DFT results

PBEsol run on NiLi3C4 (space group Immm), on the lattice of Sc3NiC4 finished: density of states within about 0.2 eV of the Fermi level = 0.124 states/eV per atom
LDA run on InB2As3 (space group Fmm2) finished: density of states within about 0.2 eV of the Fermi level = 0.080 states/eV per atom
SCAN run on Pb5C3Ge2 (space group P3m1) finished: density of states within about 0.2 eV of the Fermi level = 0.207 states/eV per atom
r²SCAN run on NiTiSi4 (space group Amm2) finished: density of states within about 0.2 eV of the Fermi level = 0.518 states/eV per atom
PBE run on MnP-type FeAs (space group Pnma), -1.2% biaxial strain in the (010) plane (remark: doubtful) finished: density of states within about 0.2 eV of the Fermi level = 0.362 states/eV per atom
r²SCAN run on Ti2CGe MAX phase, +3% uniaxial strain along [0001], other dimensions held (remark: doubtful) finished: density of states within about 0.2 eV of the Fermi level = 0.407 states/eV per atom
r²SCAN run on AlCd2Mn (space group Fm-3m) finished: density of states within about 0.2 eV of the Fermi level = 0.409 states/eV per atom, mean Fermi velocity = 7.255 10⁵ m/s, spin polarisation near the Fermi level = -3.22 %, largest spin moment on one atom = 3.921 μB
LDA run on Co2GeSi (space group P4/mmm) finished: density of states within about 0.2 eV of the Fermi level = 0.682 states/eV per atom, mean Fermi velocity = 3.082 10⁵ m/s, spin polarisation near the Fermi level = -1.32 %, largest spin moment on one atom = 0.350 μB
r²SCAN run on Zn5La (space group P6/mmm) finished: density of states within about 0.2 eV of the Fermi level = 0.359 states/eV per atom
PBEsol+SOC run on AuScGe (space group P63mc) (remark: doubtful: the average over energy may be far from the value at the Fermi level itself, and can even change the other way) finished: density of states within about 0.2 eV of the Fermi level = 0.320 states/eV per atom
PBE run on ScTe2Sb3Se (space group R3m), -1% biaxial strain in the (10-10) plane (remark: doubtful) finished: density of states within about 0.2 eV of the Fermi level = 0.163 states/eV per atom
PBEsol run on lanthanum nickel carbide (LaNiC2) (space group Amm2) finished: density of states within about 0.2 eV of the Fermi level = 0.516 states/eV per atom, mean Fermi velocity = 2.917 10⁵ m/s, Drude plasma energy (mean over directions) = 3.184 eV, resistivity times mean free path, ρλ (mean over directions) = 15.55 10⁻¹⁶ Ω m²